DFT results

CeLaTeI<sub>2</sub> (R3m, #160), freestanding sheet, layer count 2 / PBE+D3(BJ) / vacuum work function 3.81 eV
TaTiO<sub>4</sub> (Cmmm, #65), (010) facet, 13.6 Å thin film / GGA-PBE / vacuum work function 4.31 eV
NiSi (Pmmn, #59), (010) facet, 8.2 Å thin film / GGA-PBE / vacuum work function 4.85 eV; vs experiment: NiSi (Pnma): work function = 4.84 eV (approximate value)
AlSb (Cmcm, #63), (110) facet, 4.2 Å thin film / GGA-PBEsol / vacuum work function 5.02 eV; vs experiment: AlSb (F-43m): work function = 4.86 eV (single crystal, (110) face, 300 K)
Hf3ZrSe7Te (Cm), sheet, 2 layers / PBE+D3(BJ) / vacuum work function 5.06 eV
FeNiB<sub>2</sub> (P2<sub>1</sub>/m, #11), (010) facet, 9.1 Å thin film / LDA / vacuum work function 5.43 eV
WMo2 (Fmmm), (001) surface, 19.9 Å film / r²SCAN / vacuum work function 4.57 eV
Pt, (110) facet, 20.8 Å thin film / GGA-PBEsol / vacuum work function 5.35 eV; vs experiment: work function = 5.84 eV (single crystal, (110) face, field emission)